First-principles data

monoclinic Ga2O3, Ga-site Ir (IrGa), charge +2, spin 1, on the Ga site with 6 O at a mean 2.00 Å, about Cs symmetry, nucleus: Ga with 6 O at 1.91 to 2.11 Å, 3.13 Å from the atom with the most spin, mean of 2 alike; PBEsol on HSE06 geometries; ⁶⁹Ga quadrupole coupling constant: 13.5 MHz; integrated spin magnetization in the atom's Voronoi volume: -0.002 electrons